Os3O5(OH) (Pmn21, orthorhombic) by DFT-r2SCAN → max. atomic moment 0.42 Bohr magnetons, volume magnetization μ0M 0.00 T, Fermi-level spin polarization magnitude 0.00 %, energy change from FM to the most stable non-FM ordering -9 meV per magnetic atom
NiSc2O4 (Cmc21, orthorhombic) by r2SCAN+U → cell volume per atom 10.4 Å³/atom
Zr2CrAg (P4/nmm, tetragonal) by PET-OMat, harmonic, on a structure that the potential relaxed and DFT didn't → lowest zone-center optical phonon frequency (MLIP, imaginary shown as negative) 5 1/cm, maximum phonon frequency at Γ from a machine-learned interatomic potential (no NAC) 330 1/cm, MLIP-predicted frequency of the softest cell-doubling mode (negative for an unstable mode) 3 1/cm, largest imaginary phonon frequency from a machine-learning potential (given as negative, 0 if none) 0 1/cm, maximum phonon frequency (machine-learning potential) 330 1/cm, average vibrational frequency calculated with a machine-learned force field 152 1/cm
Li2Fe3ScTe6 (P-31m, trigonal) by DFT-r2SCAN → mass density 5.83 g/cm3, energy relative to competing phases 129 meV atom⁻¹, crystal binding energy relative to isolated atoms 3.45 eV/atom, D(EF) 0.58 per eV per atom
BiIn3Te6 (P21/m, monoclinic) by DFT-r2SCAN → ΔEf -0.39 eV/atom
Ag5BiSeS3 (P-1, triclinic) by r2SCAN+rVV10 → mass density 7.32 g/cm3, energy relative to competing phases 15 meV atom⁻¹, crystal binding energy relative to isolated atoms 3.22 eV/atom
α-B6O by DFT-r2SCAN → ΔEf -0.75 eV/atom
NaV3S6 (P-1) by DFT-r2SCAN → ΔEf -1.16 eV/atom